Within DFT (r2SCAN), BaInTaO<sub>5</sub> [C2/c, no. 15] is found to have a calculated band gap of 3.2 eV.
RaGeN<sub>2</sub> [Cmce, no. 64] was studied in DFT (r2SCAN), where its distance between the nearest germanium and nitrogen atoms equals 1.85 Å and its distance between the nearest radium and nitrogen atoms equals 2.84 Å.
Y<sub>3</sub>PdAl<sub>2</sub> [P4/mmm, no. 123] was studied in DFT (r2SCAN), where its ΔH<sub>f</sub> equals -0.6 eV atom⁻¹.
SrAg2Se2 [I4/mmm] was studied in DFT (r2SCAN), where its effective mass of conduction electrons within the a–b plane equals 0.18 m0 and its m<sub>e</sub>*[001] equals 0.11 m0.
Within r2SCAN+rVV10, BaZnOTe [P3m1, no. 156] is found to have an average volume per atom of 25 Å³ per atom.
BiZnCoO5 [P21/c] was studied in r2SCAN+U, where its ΔH<sub>f</sub> equals -1.1 eV atom⁻¹.
Within DFT (r2SCAN), Zr12PtIn3 [P4/mmm] is found to have an average volume per atom of 22 Å³ per atom.
Within DFT (r2SCAN), SrNi<sub>2</sub>S<sub>3</sub> [P4<sub>1</sub>2<sub>1</sub>2, no. 92] is found to have a distance between the nearest nickel and sulfur atoms of 2.17 Å and a distance between the nearest strontium and sulfur atoms of 2.99 Å.